Simulation summary

At the PBEsol on r²SCAN+rVV10 geometries level, a substrate-free HfO$_{2}$ film 8 cation layers thick, cut parallel to the (100) plane of the tetragonal P42/nmc crystal (indexed on a 3.6 × 3.6 × 5.2 Å cell, with 3 NH3 taken up on each face per 37 Å² cell) (remark: not checked against measurements; rough, as the bare film leaves this phase) shows a ΔE$_{ads}$ per NH$_{3}$ vs. the bare slab (exothermic if negative) of -0.780 eV. At the PBEsol on r²SCAN+rVV10 geometries level, a freestanding (111)-oriented ZrO$_{2}$ thin film 5 cation layers thick, cut from the ferroelectric orthorhombic Pca2_1 phase (polar axis c, at -3% biaxial strain, with 1 × (OH⁻ added on the positive face and H⁺ added on the negative face) per 43 Å² cell) (remark: not checked against measurements; rough, as the bare film leaves this phase) shows a formation energy per pair of surface charges from the clean film and H$_{2}$O (negative when energetically favoured) of -1.175 eV. According to HSE06 on r²SCAN+rVV10 geometries, a freestanding (011)-oriented Hf$_{0.5}$Zr$_{0.5}$O$_{2}$ thin film 8 cation layers thick, cut from the ferroelectric orthorhombic Pca2_1 phase (polar axis c, Hf and Zr in alternate planes, with 2 × (F⁻ added on the positive face and O replaced by F on the negative face) per 37 Å² cell, faces named by its polarization as cut) (remark: not checked against measurements; the film left that phase as it relaxed, and what it became depends on the search; rough, as the bare film leaves this phase) has a total-energy change from the pristine slab per charge pair introduced at the surfaces, with HF as reactant and H$_{2}$O as product (negative = exothermic) of -1.401 eV.